{"compound": "Si hopping along O-Sn(for Si⁴⁺)-O in amorphous SiO2, model A (around 80: Si-O-Si 138° and 171°)", "method": "PET-MAD (a learned potential)", "formation energy E_f relative to the atom in bulk crystalline Si [eV]": 0.283, "final-state energy relative to the initial state of the hop [eV]": 2.83}
{"compound": "Ge hopping along Ge(for Si³⁺)-O-Si⁴⁺ at a Si(110)/SiO2 interface, model G (across 7: Si-O-Si 130°) at -4.0% strain", "method": "PET-MAD (a learned potential)", "formation energy E_f relative to the atom in bulk crystalline Si [eV]": 1.80, "final-state energy relative to the initial state of the hop [eV]": 1.51}